Q: What does DFT-PBEsol give for the (010) surface of orthorhombic ZnGeN2 (Pna21) (9.6 Å film)?
A: The surface energy γ is 1.8 J/m^2.

Q: What does DFT-HSE06 give for a neutral Sb vacancy (site 5 of 6) in Al$_{4}$GaInSb$_{6}$ (P1) (periodic cell with 24 atoms) (remark: doubtful)?
A: The M$_{tot}$ per cell is 0.000 μ_B and the highest spin magnetic moment among all atomic sites is 0.000 μ_B.

Q: What does DFT-r2SCAN give for a neutral B-on-Al antisite (site 2 of 3) in Al3BN2P2 (P3m1) (32-atom cell)?
A: The average nearest-neighbor outward relaxation at the defect site is -0.240 Å and the largest host-atom relaxation distance is 0.240 Å.

Q: What does HSE06+D3 give for a freestanding sheet of NaCN$_{4}$H$_{3}$O (Pmma) (1L nanosheet)?
A: The electron affinity is 1.3 eV.

Task: estimate the DFT-PBEsol result for a F-on-O substitution (site 2 of 4) in LaO$_{4}$P (P2$_{1}$/c) (1 out of 16).
Answer: M$_{tot}$ per cell 1 μ_B and highest spin magnetic moment among all atomic sites 0.232 μ_B

Q: What does PET-OMat-S+D3(BJ) (machine-learned potential) give for Al$_{2}$MgS$_{4}$ (I$\bar{4}$2m)?
A: The E$_{form}$ is -1.3 eV/atom.

Q: What does DFT-PBEsol give for NiSn$_{3}$Sr (I4mm)?
A: The near-Fermi-level density of states (DOS, window half-width ≈ 0.4 eV) is 0.348 states/eV per atom.

Q: What does DFT-r2SCAN give for an Au$_{2}$BiInSn(001) slab (C2/m) (8.1 Å slab)?
A: The near-Fermi-level density of states (DOS, window half-width ≈ 0.2 eV) is 0.350 states/eV per atom.

Task: estimate the r2SCAN+D3(BJ) result for Hg2SeS (P21/m).
Answer: D$_{calc}$ 8.150 g cm⁻³, mean nearest-neighbour distance 2.411 Å, unit cell dimension a 4.362 Å, unit-cell edge length b 6.505 Å, c-axis length 7.356 Å and lattice angle β of the conventional cell 90.05 °

Q: What does DFT-HSE06 give for a neutral N vacancy (next to 1 Hf and 5 Zr) in HfMoN$_{6}$Zr$_{4}$ (Pm) (periodic cell with 24 atoms)?
A: The near-Fermi-level density of states (DOS, window half-width ≈ 0.4 eV) is 0.314 states/eV per atom.

Task: estimate the DFT-PBEsol result for GeLi$_{2}$PbS$_{2}$Se$_{2}$ (P2).
Answer: volume per atom 22 Å³ per atom

Task: estimate the HISS result for a GaSi$_{3}$Y$_{3}$(010) slab (Imm2) (10.4 Å slab) (remark: doubtful: it includes the strain energy of another functional's geometry).
Answer: surface energy γ 1.6 J/m^2

Q: What does DFT-PBEsol give for CHfNZr (P3m1)?
A: The E$_{form}$ is -1.5 eV/atom.

Q: What does LDA+SOC give for Ce substituting for Ba in Ba2CuO3 (Immm) (1 in 10) (remark: doubtful: it includes the strain energy of another functional's geometry)?
A: The energy of substitution is -1.9 eV.

Q: What does DFT-HSE06 give for a Si-on-As substitution (site 1 of 3) in Al$_{5}$As$_{3}$NSb (Cm) (1 out of 18)?
A: The calculated electronic gap between occupied and empty levels is 0.000 eV.

Task: estimate the DFT-PBEsol result for an Al$_{5}$As$_{2}$Sb$_{3}$(11$\bar{2}$0) slab (R3m) (8.4 Å slab).
Answer: E$_{vac}$ − E$_{VBM}$ 5.0 eV

Task: estimate the DFT-r2SCAN result for PtSiZr$_{4}$ (P4/mcc).
Answer: unit cell dimension a 6.646 Å and c-axis length 5.413 Å

Q: What does r2SCAN+SOC give for W4PtCuAl10 (Fmmm)?
A: The near-Fermi-level density of states (DOS, window half-width ≈ 0.4 eV) is 0.286 states/eV per atom.

Task: estimate the DFT-r2SCAN result for neutral antisite Pd on the Au sublattice (site 3 of 7) in Au$_{14}$InPd (Amm2) (32 atoms per supercell, pure elements as reference).
Answer: E$_{f}$ -0.3 eV

Task: estimate the DFT (LDA) result for a Pb-on-In substitution in InNi$_{4}$U (F$\bar{4}$3m) (1 out of 4) (remark: doubtful).
Answer: M$_{tot}$ per cell 0.854 μ_B

Task: estimate the DFT-PBEsol result for Rh2PtAl4 (C2/m).
Answer: volume per atom 15 Å³ per atom

Q: What does DFT-PBEsol give for a PdRh$_{2}$(100) slab (I4/mmm) (6.7 Å slab)?
A: The vacuum work function is 4.8 eV.

Q: What does sX-LDA give for a CuMgP(11$\bar{2}$0) slab (P6$_{3}$mc) (11.8 Å slab) (remark: doubtful: the cells may differ in a second way, such as a distortion that only some of them made, so their differences needn't come from the stated change)?
A: The calculated band gap is 0.9 eV.

Task: estimate the DFT (LDA) result for Co$_{3}$Fe$_{2}$Ge (P$\bar{3}$m1) (remark: doubtful: it includes the strain energy of another functional's geometry).
Answer: E$_{form}$ -0.1 eV/atom

Q: What does DFT-PBEsol give for a Cu-on-Ni substitution (site 1 of 3) in CoFe$_{3}$Ni$_{3}$Pt (Fmmm) (Cu doping level: 8.33%)?
A: The unit cell dimension a is 7.101 Å, the unit-cell edge length b is 7.171 Å, the c-axis length is 14.37 Å, the mean dopant–neighbour distance over the 12 closest atoms is 2.538 Å and the change in cell volume per atom is 0.404 %.

Q: What does r2SCAN+D3(BJ) give for Pt2AuCu (R-3m)?
A: The E$_{form}$ is -0.1 eV/atom.

Q: What does BEEF-vdW give for a neutral Au-on-Fe antisite in Sc2FeAu (P4/mmm) (32-atom cell)?
A: The near-Fermi-level density of states (DOS, window half-width ≈ 0.4 eV) is 0.655 states/eV per atom.

Task: estimate the DFT-r2SCAN result for an Al$_{3}$Ga$_{2}$Zn$_{2}$(100) slab (C2/m) (5.7 Å slab).
Answer: vacuum work function 4.2 eV

Task: estimate the DFT-r2SCAN result for a HfNZr(11$\bar{2}$0) slab (P3m1) (11.3 Å slab).
Answer: surface energy γ 2.2 J/m^2

Task: estimate the WC result for an Al$_{3}$Zn(110) slab (P4/mmm) (4.0 Å slab).
Answer: calculated band gap 0.0 eV

Q: What does vdW-DF-C09 give for a (10-10) film of TiCoGe (about 10 Å thick (on the ordered crystal's own axes), with Ni for the outermost Co)?
A: The near-Fermi-level density of states (DOS, window half-width ≈ 0.2 eV) is 1.022 states/eV per atom.

Task: estimate the DFT-PBEsol result for a slab cut parallel to the (100) plane of Co$_{2}$Hf$_{2}$In (around 7 Å in thickness, indices relative to the ordered structure's axes, outermost Co exchanged for Ni).
Answer: near-Fermi-level density of states (DOS, window half-width ≈ 0.2 eV) 0.858 states/eV per atom